DFT results

Task: estimate the DFT-PBEsol result for ordered Sn0.5Ge0.125Si0.375 (P3m1) (at 1 GPa).
Answer: electronic density of states near the Fermi level (within about 0.2 eV) 0.282 states/eV per atom

Task: estimate the vdW-DF2 result for the lithium iron phosphide Li4FeP2 (Immm).
Answer: electronic density of states near the Fermi level (within about 0.2 eV) 0.501 states/eV per atom, spin polarization near EF -26.30 % and max. atomic spin moment ms 2.638 μB

Q: What does r2SCAN+rVV10 give for Mo3S5Te (P3m1)?
A: The volume is 19.1 Å3/atom.

Q: What does PET-MAD-S 1.6 (machine-learned potential) give for ZrTi3O8 (Pm)?
A: The volume is 12.1 Å3/atom.

Q: What does DFT-PBEsol give for the Mg-Zr-Pd compound MgZrPd2 (I4mm)?
A: The electronic density of states near the Fermi level (within about 0.4 eV) is 0.677 states/eV per atom and the energy difference ΔE with respect to the P4/mmm ordered configuration is 2.370 meV per atom.

Task: estimate the DFT-HSE06 result for the gallium aluminum nitride Ga5Al2N7 (Imm2) (Imm2 order with 29% unlike pairs).
Answer: computed minimum direct energy gap 3.475 eV

Task: estimate the DFT-r2SCAN result for the lanthanum aluminum hafnium oxide LaAlHfO5 (C2/c).
Answer: mass density 6.723 g/cm^3, ⟨dNN⟩ 1.966 angstrom, unit-cell edge length a 7.406 angstrom, b lattice parameter 8.192 angstrom, length of lattice vector c 7.638 angstrom and conventional-cell β 115.2 °

Q: What does r2SCAN+D3(BJ) give for Sn2PSe2 (R-3m) (+0.8% uniaxial strain along [11-20])?
A: The volume is 24.4 Å3/atom.

Q: What does MACE-MPA-0 (machine-learned potential) give for the titanium gallium nitride Ti7GaN2 (Fm-3m) (remark: without LO-TO splitting)?
A: The top zone-centre optical mode is 527 cm-1.

Task: estimate the DFT-HSE06 result for the manganese iridium germanide Mn2Ir3Ge (P63/mmc) (remark: not the ground state).
Answer: ΔEf -0.31 eV atom⁻¹

Task: estimate the DFT-PBEsol result for TaW3 (Immm) (+3% biaxial strain in the (100) plane, other dimensions held).
Answer: electronic density of states near the Fermi level (within about 0.2 eV) 0.408 states/eV per atom, mean magnitude of the group velocity on the Fermi surface 7.205 10⁵ m/s, ΔE vs. the undeformed cell 57.41 meV per atom and average in-plane stress (σxx + σyy)/2 (tensile > 0) 17.87 GPa

Task: estimate the DFT-PBEsol result for Cr2Pd3Pt5 (Pm) (spins ferromagnetic).
Answer: electronic density of states near the Fermi level (within about 0.2 eV) 1.387 states/eV per atom, spin polarization near EF 21.87 % and max. atomic spin moment ms 2.352 μB

Q: What does rVV10 give for C16H12N8Se2 (P-1) (at 3 GPa) (remark: doubtful)?
A: The CBM effective mass is 3.96 m0.

Task: estimate the r2SCAN+rVV10 result for SiSe2 (P-3m1) (+1.5% biaxial strain in the (0001) plane).
Answer: direction-averaged hole mass mh (harmonic mean) 0.415 m0, ΔE vs. the undeformed cell 5.782 meV per atom and average in-plane stress (σxx + σyy)/2 (tensile > 0) 2.849 GPa

Q: What does DFT (LDA) give for ZrSn3SSe7 (P3m1)?
A: The volume is 24.1 Å3/atom.

Q: What does MACE-MPA-0 (machine-learned potential) give for In4GaN4As (I-4m2)?
A: The lowest zone-center optical phonon frequency (negative if imaginary) is 36.13 cm-1.

Q: What does TASK give for PbS (I4/mmm)?
A: The optical transition energy (median) is 4.202 eV.

Q: What does RPA@PBEsol give for the manganese iron silicide MnFe2Si (Fm-3m) (remark: doubtful: it includes the strain energy of another functional's geometry)?
A: The ΔEf is -0.26 eV atom⁻¹.

Task: estimate the DFT-PBEsol result for the indium gallium aluminum antimonide In2GaAlSb4 (P3m1).
Answer: polycrystalline shear modulus in the Voigt-Reuss-Hill approximation 23.23 GPa, E_VRH 59.78 GPa, C11 80.05 GPa, C12 33.56 GPa, C13 24.34 GPa and C33 95.74 GPa

Q: What does DFT-r2SCAN give for the Ru-Cu compound Ru4Cu (Immm) (-2.4% biaxial strain in the (001) plane)?
A: The electronic density of states near the Fermi level (within about 0.2 eV) is 0.945 states/eV per atom, the ΔE vs. the undeformed cell is 29.36 meV per atom and the average in-plane stress (σxx + σyy)/2 (tensile > 0) is -15.06 GPa.

Task: estimate the QSGW result for rock salt YN (+1.6% biaxial strain in the (110) plane, other dimensions held).
Answer: computed E_gap 1.40 eV
In the lab, unstrained YN (Fm-3m) shows a band gap of 1.5 eV.

Task: estimate the DFT-HSE06 result for Ti2Fe2Ir2SnAl (P-4m2) (-3% uniaxial strain along [110], other dimensions held).
Answer: computed E_gap 0.00 eV

Q: What does vdW-DF2 give for the Mg-Sc-Ag-Zn compound MgSc4Ag2Zn (R-3m)?
A: The electronic density of states near the Fermi level (within about 0.2 eV) is 1.344 states/eV per atom.

Q: What does DFT-PBEsol give for Pb3SnSe4 (C2/m) (at 3 GPa)?
A: The volume is 26.5 Å3/atom.